Computed values

We ran DFT-PBEsol on monoclinic GeO8Sn3 (P2) (+2% strain applied along the [010] axis) and found that its longest center-to-vertex distance in the O coordination polyhedron is 2.171 Å and its mean transverse normal strain is -0.622 %.
We ran DFT-PBE on orthorhombic Cs2O3Pb (Cmc2_1) (+2% strain applied along the [001] axis) and found that its longest center-to-vertex distance in the O coordination polyhedron is 2.238 Å and its mean transverse normal strain is -0.442 %.
We ran DFT-PBEsol on KNaBi2Hf4O12 (Pmm2) and found that its longest center-to-vertex distance in the O coordination polyhedron is 2.184 Å.
When orthorhombic NbO5Ta (Pmc2_1) ((010) in-plane biaxial strain of -1.5%) is calculated with DFT (r2SCAN), the longest center-to-vertex distance in the O coordination polyhedron is 1.921 Å.
We ran DFT-PBE on orthorhombic O8Si3Sn (Immm) ((001) in-plane biaxial strain of -3%) and found that its longest center-to-vertex distance in the O coordination polyhedron is 2.026 Å and its strain perpendicular to the (001) plane is 0.936 %.
We ran DFT-PBEsol on monoclinic O10Ta3V (Pm) (under 4 GPa pressure) and found that its longest center-to-vertex distance in the O coordination polyhedron is 2.160 Å and its volumetric change is -2.370 %.
When W2MoO9 (Cmmm) (+3% biaxial strain in the (100) plane) is calculated with DFT-PBEsol, the longest center-to-vertex distance in the O coordination polyhedron is 1.953 Å and the strain perpendicular to the (100) plane is -0.841 %.
When orthorhombic HfNb3O8 (Immm) ((001) in-plane biaxial strain of -2%) is calculated with DFT-PBE, the longest center-to-vertex distance in the O coordination polyhedron is 2.122 Å and the strain perpendicular to the (001) plane is 1.031 %.
We ran DFT-PBEsol on monoclinic Li2MnO3 (-0.75% strain applied along the [100] axis) (remark: not the ground state) and found that its longest center-to-vertex distance in the O coordination polyhedron is 2.130 Å and its mean transverse normal strain is 0.146 %.
We ran DFT (r2SCAN) on monoclinic LuNbO4 (P2/c) ((001) in-plane biaxial strain of -0.75%) and found that its longest center-to-vertex distance in the O coordination polyhedron is 1.948 Å and its strain perpendicular to the (001) plane is 0.572 %.
When orthorhombic MoO12W3 (Pmm2) (+1.2% strain applied along the [010] axis) is calculated with DFT-PBE, the longest center-to-vertex distance in the O coordination polyhedron is 1.918 Å and the mean transverse normal strain is -0.468 %.
When Mg2ZnO3 (Immm) (-1% biaxial strain in the (010) plane) is calculated with DFT-PBE, the longest center-to-vertex distance in the O coordination polyhedron is 2.157 Å and the strain perpendicular to the (010) plane is 0.880 %.
When monoclinic F2OSn2 (C2/m) ((001) in-plane biaxial strain of -1%) is calculated with rev-vdW-DF2, the longest center-to-vertex distance in the O coordination polyhedron is 2.125 Å and the strain perpendicular to the (001) plane is 0.802 %.
We ran DFT-PBE on monoclinic O2Zr (P2_1/c) ((010) in-plane biaxial strain of -1%) and found that its longest center-to-vertex distance in the O coordination polyhedron is 2.282 Å and its strain perpendicular to the (010) plane is 0.831 %.
When monoclinic MgO3Ti (C2/m) ((001) in-plane biaxial strain of +3%) is calculated with DFT-PBEsol, the longest center-to-vertex distance in the O coordination polyhedron is 2.435 Å and the strain perpendicular to the (001) plane is -2.520 %.
When orthorhombic HfO6Zr2 (Immm) (under 12 GPa pressure) is calculated with DFT-PBEsol, the longest center-to-vertex distance in the O coordination polyhedron is 2.164 Å and the volumetric change is -4.131 %.
We ran DFT-PBE on orthorhombic O4TaTi (Pmn2_1) ((100) in-plane biaxial strain of -2%) and found that its longest center-to-vertex distance in the O coordination polyhedron is 2.076 Å and its strain perpendicular to the (100) plane is 1.829 %.
When monoclinic HfO5W (Pm) is calculated with DFT (r2SCAN), the longest center-to-vertex distance in the O coordination polyhedron is 2.112 Å.
We ran DFT-PBE on orthorhombic NbO6Pb2Sb (Amm2) ((010) in-plane biaxial strain of -1%) and found that its longest center-to-vertex distance in the O coordination polyhedron is 2.001 Å.
When gamma-O3W ((100) in-plane biaxial strain of +1.2%) is calculated with DFT-PBEsol (remark: doubtful: the result may have an error that comes from the set-up or the analysis), the longest center-to-vertex distance in the O coordination polyhedron is 2.006 Å.
We ran DFT-PBE on orthorhombic IrO4Ti (Pmmm) and found that its longest center-to-vertex distance in the O coordination polyhedron is 2.016 Å.
When orthorhombic AlNbO4 (Cmmm) ((010) in-plane biaxial strain of +1.6%) is calculated with DFT-PBE, the longest center-to-vertex distance in the O coordination polyhedron is 2.004 Å and the strain perpendicular to the (010) plane is -1.037 %.
We ran DFT-PBEsol on orthorhombic O5Ta2 (Pmm2) (-1.2% strain applied along the [010] axis) and found that its longest center-to-vertex distance in the O coordination polyhedron is 2.133 Å and its mean transverse normal strain is 0.254 %.
When orthorhombic N2OSi2 (Cmc2_1) ((001) in-plane biaxial strain of -4.5%) is calculated with DFT-PBEsol, the longest center-to-vertex distance in the O coordination polyhedron is 1.622 Å and the strain perpendicular to the (001) plane is 0.606 %.